Simulation summary

ωB97M-V//r²SCAN+rVV10 with a CCSD(T) cluster correction run on α-cristobalite SiO2(101) with 4.9 single Si-OH groups per nm², reaction O-Sb(NMe2)2* + H2S → O-Sb(NMe2)(SH)* + HNMe2 (co-reactant's ligand exchange; following O-H* + Sb(NMe2)3 → O-Sb(NMe2)2* + HNMe2; the grafted Sb is bonded to one O of the surface), 1.63 nm² cell (remark: not checked against measurements) finished: adsorption energy of the reactant before it reacts (negative values mean binding) = -0.39 eV, reaction energy from separated reactants to separated products = -0.35 eV, E_rxn with the gaseous product still adsorbed, relative to the separated reactants = -0.75 eV, desorption energy of the gaseous product = 0.41 eV
r²SCAN+rVV10 run on wurtzite ZnS alloyed with Mg at 33.3% of the cation sites, stress-free, one quasi-random Zn32Mg16S48 cell, single domain (remark: not checked against measurements) finished: piezoelectric tensor component d33 = 4.8 pm/V, piezoelectric tensor component d31 = -2.6 pm/V, piezoelectric tensor component d15 = -6.9 pm/V, effective piezoelectric coefficient d33,f of a clamped film along c = 2.91 pm/V
r²SCAN+rVV10 run on single W adatom on one pseudomorphic layer of Pt grown on Ir(111) (remark: not checked against measurements; the added element's arrangement is assumed) finished: activation energy for adatom hopping along the easiest direction = 0.295 eV, surface exchange barrier = 0.675 eV
r²SCAN ΔSCF on r²SCAN+rVV10 geometries run on hydroxylated α-Al2O3(0001) (15.3 bridging OH/nm²), N atom (in a molecule with no bond to the surface; bonded to 2 C and Si; accepting an H bond from O) of intact adsorbed SiMe3(NMe2), coverage 0.73 per nm² (remark: its lab check passed, but had no case like this) finished: BE(N 1s) relative to E_vac of the surface prior to adsorption (single-line experimental calibration) = 403.23 eV
r2SCAN run on cubic TiN in No. 225, C at a vacancy trap on the N sublattice (remark: not checked against measurements) finished: log₁₀(N_vac/N_host) for a trapped C fraction of 0.5 at T = 100 °C = -95.5, log₁₀(N_vac/N_host) for a trapped C fraction of 0.5 at T = 400 °C = -52.6, log₁₀(N_vac/N_host) for a trapped C fraction of 0.5 at T = 800 °C = -32.7
HSE06//r²SCAN+rVV10 run on hydroxyl-terminated MgO(111) slab with 13.1 bridging OH per nm², modified by substituting F for 6.6 OH per nm², reaction OH(surface) + HF(g) → F(surface) + H2O(g), 0.92 nm² cell (remark: not checked against measurements) finished: avg. reaction energy, zero to current coverage = -0.86 eV, avg. reaction energy, initial coverage 3.3 nm⁻², final coverage as stated = -0.79 eV
DD-PBE0 on HSE06 geometries run on β-Ga2O3 in C2/m, Li on Ga's site next to Ti on Ga's site, charge 0, spin 1/2, on the Ga site with 4 O at a mean 1.84 Å and the Ga site with 6 O at a mean 2.00 Å, about C1 symmetry, nucleus: Ga with 4 O at 1.82 to 1.86 Å, 3.3 Å from the atom with the most spin finished: e²qQ/h for ⁶⁹Ga = 16.5 MHz, net spin within the atom's Voronoi cell = -0.002 electrons
HSE06 on r²SCAN geometries run on amorphous In-Ga-Zn-O (In:Ga:Zn = 2:1:3), O atom (bonded to 2 Ga and 2 Zn at 1.81 to 2.20 Å), defect-free, quenched sample 4 (remark: such values missed their lab check; a learned potential made the glass) finished: ¹⁷O C_Q = 3.86 MHz
rev-vdW-DF2 run on SiH3OCH(CH3)2* fragmentation step giving CH3CH(CH3)O* + SiH3* on a Ti5Si3(0001) slab with an Si/Ti mixed termination (remark: the program warned about an electronic state; the barrier may be too low, as DFT didn't follow the whole path; it probably has a faster way to split) finished: d(O–Si) at the transition state for the bond being cleaved = 2.25 angstrom, imaginary frequency of the transition state (magnitude, rigid slab) = 153 cm⁻¹, Bader charge on the adsorbate in the transition state (net) = -1.08 e, change in forward activation energy on including zero-point energy = -0.04 eV
r2SCAN run on Mn segregant at the N-terminated Mo(110)/WC-type TaN(0001) coincidence interface, one solute atom per 1.05 nm², matched at 15:14 surface cells, rotated by 0.4°, TaN strained by 1.4% and -0.7% (remark: not checked against measurements; an idealized interface, with no sites tried inside the TaN; the fracture surfaces are metastable) finished: surface segregation energy E_seg^surf relative to substitution in bulk Mo, solute on the TaN fracture surface (negative if bound) = -1.99 eV
HSE06 run on Sc on S's site in free-standing monolayer 2H-WS2 (remark: a lower bound, as the guest's own compounds aren't counted; not checked against measurements) finished: defect formation energy in the neutral charge state, W-rich limit, hcp Sc reference = 0.95 eV, defect formation energy in the neutral charge state, S-rich limit, hcp Sc reference = 2.32 eV
DD-RSH-CAM run on rutile GeO2 in P42/mnm, interstitial N finished: nearest-neighbour N–O distance, charge state +3 = 1.37 angstrom
HSE06-D3(BJ)//r²SCAN+rVV10 with a CCSD(T) cluster correction run on hydrogen-terminated 4H-SiC(0001) with one Si-H bond per top-layer Si atom, etch step (*C)3Si• + ClF3(g) → (*C)3SiF + ClF2(g) (the dangling bond taking F from ClF3), 0.98 nm² cell (remark: not checked against measurements; a structure isn't fully relaxed; on the hexagonally stacked one of this polytype's two terraces) finished: reaction energy from separated reactants to separated products = -4.76 eV
PBEsol run on Ti in P63/mmc, kink in the close-packed steps (A and B in turn) on the (0001) surface, unreconstructed, from the vicinal (-1 3 -2 18) surface with kinks 7.2 Å apart and terraces 9.0 Å wide, mean of the A and B steps (remark: the same calculation in r2SCAN+rVV10 missed its lab check; not converged with the slab's thickness or the k-mesh) finished: formation energy per kink = 111 meV, inverse linear density of thermal kinks estimated at 25 °C with no kink–kink interaction = 11 nm, inverse linear density of thermal kinks estimated at 200 °C with no kink–kink interaction = 2.5 nm, inverse linear density of thermal kinks estimated at 400 °C with no kink–kink interaction = 1.3 nm
rev-vdW-DF2//r²SCAN+rVV10 run on fluorinated monoclinic HfO2(-111), with 18.3 F per nm², reaction HfCl3* + F* + SiCl4(g) → HfCl4* + SiFCl3(g) at a top Hf atom (originally bonded to 6 F; already out on the surface, 6.3 Å from its lattice site), in a rebuilt form of the surface, 1.31 nm² cell (remark: not checked against measurements; a state may be metastable; includes a rearrangement of the surface; the surface has many rebuilt forms, and lower ones may exist; the surface is metastable, as it has a lower form) finished: reaction energy of the ligand's uptake = 0.10 eV
r²SCAN on HSE06 geometries run on rutile TiO2 in No. 136, Al incorporated on the Ti sublattice paired with F incorporated on the O sublattice, charge -1, spin 1/2, about C1 symmetry, nucleus: F with 1 Al at 1.91 Å and 2 Ti at 2.18 to 2.20 Å, part of the defect, 4.44 Å from the atom with the most spin (remark: in a test radical the isotropic part was over 25% off the all-electron value) finished: ¹⁹F isotropic hyperfine interaction A_iso = -0.77 MHz, anisotropic ¹⁹F hyperfine constant b (A∥ = a + 2b) = 0.18 MHz
LAK on r²SCAN geometries run on amorphous In-Zn mixed oxide with a molar In-to-Zn ratio of 1:2, O atom (bonded to 1 In and 3 Zn; 3.06 Å from the defect) at an O vacancy (charge +2; the missing O was bonded to 2 In and 2 Zn; nearest metals Zn at 2.3 Å, Zn at 2.3 Å, In at 2.7 Å, In at 3.0 Å and Zn at 3.0 Å) (remark: such values missed their lab check; a learned potential made the glass) finished: ¹⁷O C_Q = -1.17 MHz
binary-encounter-Bethe (BEB) theory on G0W0 levels//ωB97X-D3(BJ) run on gaseous ZrCl3(acac), name: (acetylacetonato)trichlorozirconium (remark: not checked against measurements) finished: peak value of the total electron ionisation cross-section Q_ion = 29.7 Å², peak position of the electron-impact ionization cross section = 74 eV
r²SCAN+rVV10//rev-vdW-DF2 run on the reaction Mo(PhMe)2(g) + 3 H2(g) → Mo(s) + PhMe(g) + 7/2 C2H4(g) (remark: this method missed its lab check, putting depositions too far uphill) finished: ΔEel for the reaction = -0.07 eV, Gibbs free energy of reaction at 200 °C and 1 bar partial pressure of each gas = -0.82 eV, Gibbs free energy of reaction at 300 °C and 1 bar partial pressure of each gas = -1.05 eV, Gibbs free energy of reaction at 400 °C and 1 bar partial pressure of each gas = -1.26 eV
LDA + Kubo-Greenwood on PBEsol geometries run on cubic Rh in No. 225, Ta randomly substituted for Rh, 5.8 per 100 lattice sites, atoms at rest, averaged over directions finished: electrical resistivity in the T → 0 limit = 15.5 μΩ·cm, specific residual resistivity of the defects ρ0/c = 2.7 μΩ cm per % of sites
rev-vdW-DF2 run on solid Al(C9H15O2)3 (C9H15O2 has SMILES CCCCC(C(C)=O)=C(C)[O-]), molecular crystal, space group P-1, 2 formula units per primitive cell, hypothetical packing copied from the Co analogue (remark: this method missed its lab check on differences between like compounds; this functional's sublimation energies depend on the pseudopotentials) finished: energy of sublimation in the static-lattice approximation = 201.1 kJ mol⁻¹, sublimation enthalpy at 298 K from the static energy with a −2RT correction = 196.1 kJ mol⁻¹, negative of the intermolecular contribution to the lattice energy (−U_inter) = 221.7 kJ mol⁻¹, molecular relaxation energy (gas-phase minimum minus isolated molecule at its crystal geometry) = -20.6 kJ mol⁻¹
HSE06-D3(BJ)//r²SCAN+rVV10 run on otherwise clean GaP(110), reaction H* + H* → H2(g) (recombinative desorption) at two bonded surface atoms (Ga-H and P-H), 1.25 nm² cell (remark: not checked against measurements) finished: energy of reaction including desorption of the gaseous product = 0.54 eV
PW6B95-D3(BJ)//ωB97X-D3(BJ) run on NbBr5 + SiH2Cl2 → NbHBr4 + SiHBrCl2 (gas-phase ligand exchange) (remark: not checked against measurements) finished: heat of reaction ΔH at 298 K = 15.2 kJ mol⁻¹
detailed balance with unit sticking on optB88-vdW//rev-vdW-DF2 run on SiH3N(CH3)2 adsorbed on Co/Si-terminated CoSi2(110) (remark: the same calculation in rev-vdW-DF2 missed its lab check on binding energies; an adsorbed state has a lower form, perhaps behind a barrier) finished: log10 of the desorption rate constant in s⁻¹ at 200 °C = 8.5, log10 of the desorption rate constant in s⁻¹ at 300 °C = 10.1, log10 of the desorption rate constant in s⁻¹ at 400 °C = 11.2